When Ba5InGe2 in I4/mcm is calculated with r²SCAN, the m(In) is 0.46 Bohr magnetons. We ran r²SCAN on intermetallic ZnGa4Al2 in #11 and found that its zinc 3d occupation number per atom is 9.9, its centre of gravity of the occupied Zn 3d states with respect to the Fermi energy is -7.78 eV, its gallium 4s occupation number per atom is 1.2, its centre of gravity of the occupied Ga 4s states with respect to the Fermi energy is -6.01 eV, its gallium 4p occupation number per atom is 2.1 and its centre of gravity of the occupied Ga 4p states with respect to the Fermi energy is -4.15 eV. We ran r2SCAN+rVV10 on Rb3Tl2InCl6 in C2/m and found that its mean Bader effective charge Q_B of Rb is 0.85 e, its mean Bader effective charge Q_B of Tl is 0.73 e, its mean Bader effective charge Q_B of In is 0.78 e and its mean Bader effective charge Q_B of Cl is -0.80 e. We ran r²SCAN on Ti3Nb2Ge3 (titanium niobium germanide) in #193 and found that its volume per atom is 16.8 Å³/atom. We ran r2SCAN+rVV10 on Bi2CuS3 in P-1 and found that its conduction-band density-of-states effective mass is 0.96 m_e, its effective density of states in the conduction band at room temperature is 2.4e+19 cm⁻³, its energy offset of the second conduction band from the first is 0.21 eV, its effective mass (holes) is 0.77 m_e, its density of states effective mass of holes is 0.77 m_e and its valence band effective density of states N_v at room temperature is 1.7e+19 cm⁻³. We ran r²SCAN on intermetallic Ta5Fe4Ru in #123 and found that its mean Bader effective charge Q_B of Ta is 0.89 e, its mean Bader effective charge Q_B of Fe is -0.80 e and its mean Bader effective charge Q_B of Ru is -1.26 e. We ran HSE on Rb2AgVBr6 (rubidium silver vanadium bromide) in #12 and found that its computed direct band gap is 2.08 eV. We ran r²SCAN on LaY2Mg3Ir2Pd in Amm2 and found that its product of resistivity and electron mean free path along the least favourable axis is 30.0 ×10⁻¹⁶ Ω m². When intermetallic Y3Sc2Cu3 in #71 is calculated with r²SCAN, the Sc–Cu nearest-neighbor distance is 2.76 Å and the Y–Cu nearest-neighbor distance is 2.98 Å. When RbCrV2O7 in P2/c is calculated with r2SCAN+U, the stiffness coefficient c46 is -16.7 GPa. When intermetallic BaNiIrGa in #160 is calculated with r²SCAN, the barium 5p occupation number per atom is 6.0, the centre of gravity of the occupied Ba 5p states with respect to the Fermi energy is -13.93 eV, the nickel 3d occupation number per atom is 8.9, the centre of gravity of the occupied Ni 3d states with respect to the Fermi energy is -1.86 eV, the iridium 5d occupation number per atom is 8.2 and the centre of gravity of the occupied Ir 5d states with respect to the Fermi energy is -2.73 eV. When Rb3Tl3MgCl8 (rubidium thallium magnesium chloride) in #166 is calculated with HSE, the computed direct band gap is 4.80 eV, the computed band gap including spin-orbit coupling is 4.55 eV and the computed minimum direct band gap with spin-orbit coupling is 4.55 eV.